Simulation summary

GaInO3 (R3c), on the lattice of InAlO3
functional: GGA-PBEsol
mean distance to the nearest neighbour: 1.935 Å
mean distance from the Ga site to its 6 nearest neighbours: 1.962 Å

ordered SnS0.5Se0.5 (P4/mmm), on the lattice of Ge2SSe
functional: GGA-PBEsol
mean distance to the nearest neighbour: 2.728 Å
mean distance from the Sn site to its 6 nearest neighbours: 2.729 Å

La2TiO5 (Pnma), -3% uniaxial strain along [100], other dimensions held
functional: GGA-PBE
mean distance to the nearest neighbour: 2.070 Å
shortest distance from La to its first shell of neighbours: 2.376 Å
longest distance from La to its first shell of neighbours: 2.587 Å

NbTi2N3 (C2/m), +2.4% shear strain between [010] and [100]
functional: DFT-LDA
mean distance to the nearest neighbour: 2.089 Å
shortest distance from N to its first shell of neighbours: 2.060 Å
longest distance from N to its first shell of neighbours: 2.164 Å

Re3MoS4Te4 (R3m), +3% biaxial strain in the (0001) plane, other dimensions held
functional: GGA-PBE
mean distance to the nearest neighbour: 2.528 Å
shortest distance from S to its first shell of neighbours: 2.352 Å
longest distance from S to its first shell of neighbours: 2.360 Å

Hg3S2Se (Cm), on the lattice of Cd3S2Se
functional: r²SCAN
mean distance to the nearest neighbour: 2.565 Å
mean distance from the Hg site to its 4 nearest neighbours: 2.586 Å

CoCuCs2F6 (Fm-3m)
functional: GGA-PBEsol
mean distance to the nearest neighbour: 2.219 Å
lattice constant a: 8.371 Å
mean distance from the Cu site to its 6 nearest neighbours: 2.171 Å

ZnSrOTe (Cmcm), on the lattice of SrNiOTe
functional: GGA-PBEsol
mean distance to the nearest neighbour: 2.312 Å
mean distance from the Zn site to its 3 nearest neighbours: 1.957 Å

Zr3S5Se, sheet
functional: GGA-PBE
mean distance to the nearest neighbour: 2.577 Å
height between the outermost atoms: 3.092 Å
lattice constant a: 3.702 Å
lattice constant b: 19.20 Å
mean distance from the Zr site to its 6 nearest neighbours: 2.593 Å

AlBN2 (Cm), +4.5% uniaxial strain along [010], other dimensions held
functional: GGA-PBEsol
mean distance to the nearest neighbour: 1.606 Å
shortest distance from Al to its first shell of neighbours: 1.873 Å
longest distance from Al to its first shell of neighbours: 2.186 Å

SnSi2CGe2 (Imm2), +2.4% biaxial strain in the (010) plane, other dimensions held
functional: GGA-PBE
mean distance to the nearest neighbour: 2.161 Å
shortest distance from C to its first shell of neighbours: 1.905 Å
longest distance from C to its first shell of neighbours: 1.905 Å

CaPt5 (P6/mmm), on the lattice of BaPt5
functional: GGA-PBEsol
mean distance to the nearest neighbour: 2.763 Å
mean distance from the Ca site to its 18 nearest neighbours: 3.400 Å

PbGe3 (R3m), on the lattice of SnGe3
functional: GGA-PBE
mean distance to the nearest neighbour: 2.528 Å
mean distance from the Pb site to its 4 nearest neighbours: 2.673 Å

Pt3SSe5 (P3m1), +2% biaxial strain in the (0001) plane, other dimensions held
functional: PBE+D3(BJ)
mean distance to the nearest neighbour: 2.524 Å
shortest distance from Se to its first shell of neighbours: 2.530 Å
longest distance from Se to its first shell of neighbours: 2.541 Å

Ta2Nb2C3 (I4/mmm), on the lattice of Cr2Nb2C3
functional: GGA-PBEsol
mean distance to the nearest neighbour: 2.082 Å
mean distance from the Ta site to its 5 nearest neighbours: 2.090 Å

ZrTiVSi3 (Amm2), +1.5% shear strain between [001] and [010]
functional: r²SCAN
mean distance to the nearest neighbour: 2.615 Å
shortest distance from Zr to its first shell of neighbours: 2.757 Å
longest distance from Zr to its first shell of neighbours: 2.901 Å

NiPdGe2 (Pmn21), +3.6% shear strain between [100] and [001]
functional: GGA-PBEsol
mean distance to the nearest neighbour: 2.398 Å
shortest distance from Pd to its first shell of neighbours: 2.398 Å
longest distance from Pd to its first shell of neighbours: 2.919 Å

ordered Hf1.5Ti0.5NbN3 (P-3m1), +1.5% biaxial strain in the (0001) plane, other dimensions held
functional: r²SCAN
mean distance to the nearest neighbour: 2.231 Å
shortest distance from N to its first shell of neighbours: 2.217 Å
longest distance from N to its first shell of neighbours: 2.287 Å

Cu3Co (R-3m), -4.5% biaxial strain in the (11-20) plane, other dimensions held
functional: GGA-PBEsol
mean distance to the nearest neighbour: 2.400 Å
shortest distance from Cu to its first shell of neighbours: 2.398 Å
longest distance from Cu to its first shell of neighbours: 2.489 Å

LaAgCs2Cl6 (Fm-3m), on the lattice of Cs2AgAuCl6
functional: GGA-PBEsol
mean distance to the nearest neighbour: 2.707 Å
mean distance from the La site to its 6 nearest neighbours: 2.610 Å

AlTlMg10 (C2), on the lattice of Mg10TlIn
functional: r²SCAN
mean distance to the nearest neighbour: 3.107 Å
mean distance from the Al site to its 12 nearest neighbours: 3.134 Å

FeVO4 (Cmcm), +0.75% shear strain between [001] and [010]
functional: r²SCAN
remark: not the ground state
mean distance to the nearest neighbour: 1.755 Å
shortest distance from V to its first shell of neighbours: 1.668 Å
longest distance from V to its first shell of neighbours: 1.778 Å

C15 ZrV2 (Fd-3m), +2.4% biaxial strain in the (001) plane, other dimensions held
functional: r²SCAN
mean distance to the nearest neighbour: 2.766 Å
shortest distance from Zr to its first shell of neighbours: 3.053 Å
longest distance from Zr to its first shell of neighbours: 3.226 Å

CoFe4 (R-3m), -3.6% biaxial strain in the (0001) plane, other dimensions held
functional: GGA-PBEsol
remark: doubtful
mean distance to the nearest neighbour: 2.318 Å
shortest distance from Fe to its first shell of neighbours: 2.318 Å
longest distance from Fe to its first shell of neighbours: 2.390 Å

WSSe, 2D sheet
functional: GGA-PBEsol
mean distance to the nearest neighbour: 2.444 Å
height between the outermost atoms: 3.243 Å
lattice constant a: 3.208 Å
mean distance from the W site to its 6 nearest neighbours: 2.463 Å

MoNbN2 (P-3m1), +3% uniaxial strain along [0001], other dimensions held
functional: GGA-PBE
mean distance to the nearest neighbour: 2.226 Å
shortest distance from Nb to its first shell of neighbours: 2.256 Å
longest distance from Nb to its first shell of neighbours: 2.256 Å

Nb4CN2 (I4/mmm), +1.5% biaxial strain in the (001) plane, other dimensions held
functional: r²SCAN
mean distance to the nearest neighbour: 2.148 Å
shortest distance from N to its first shell of neighbours: 2.176 Å
longest distance from N to its first shell of neighbours: 2.245 Å

InGa2YN4 (I-4m2), on the lattice of YSc2InN4
functional: GGA-PBEsol
mean distance to the nearest neighbour: 2.169 Å
mean distance from the Ga site to its 6 nearest neighbours: 2.254 Å

WTaS3Se (P3m1), +2% biaxial strain in the (0001) plane, other dimensions held
functional: PBE+D3(BJ)
mean distance to the nearest neighbour: 2.473 Å
shortest distance from Ta to its first shell of neighbours: 2.456 Å
longest distance from Ta to its first shell of neighbours: 2.589 Å

rhombohedral FeBiO3, +2% uniaxial strain along [0001], other dimensions held
functional: GGA-PBEsol
mean distance to the nearest neighbour: 2.011 Å
shortest distance from O to its first shell of neighbours: 1.939 Å
longest distance from O to its first shell of neighbours: 2.458 Å

Pd3Fe2Mn (Pmmm), on the lattice of MnFe2Ni3
functional: GGA-PBEsol
mean distance to the nearest neighbour: 2.456 Å
mean distance from the Pd site to its 12 nearest neighbours: 2.477 Å

Al3TaHfC4 (P-6m2), +1.6% uniaxial strain along [1-100], other dimensions held
functional: GGA-PBEsol
mean distance to the nearest neighbour: 2.077 Å
shortest distance from Ta to its first shell of neighbours: 2.232 Å
longest distance from Ta to its first shell of neighbours: 2.441 Å